Computed values

Calculations on rhombohedral SrCdHf7O16 (space group R3) with r²SCAN yield a bulk modulus of 197 GPa. Calculations on KCu2VS4 (space group Ama2) with HSE06 yield a computed band gap of 2.11 eV. Calculations on a neutral Ni vacancy in CaNi3 (space group P63/mmc) with r²SCAN yield a change of the net moment by a vacancy of 0.61 μB. Calculations on orthorhombic Li2SiO3 (010) (space group Cmc21) with HSE06, as a correction to r²SCAN+rVV10 yield an ionisation energy by HSE06 of 7.70 eV and an electron affinity by HSE06 of 0.47 eV. Calculations on monoclinic ordered Cu2MgGeTe3.75S0.25 (110) (space group Cm) with r²SCAN (remark: may be polar) yield a surface energy of 0.41 J/m². Calculations on orthorhombic BiScO4 (100) (space group Cmmm) with r²SCAN yield an ionization energy of 7.78 eV. With r²SCAN, we obtain for monoclinic Co6Al19 (20-1) (space group C2/m) (ISPIN = 1) a surface energy of 1.41 J/m². With r²SCAN, we obtain for orthorhombic Ru4ZnP2 (space group Pnma) a bulk modulus of 250 GPa.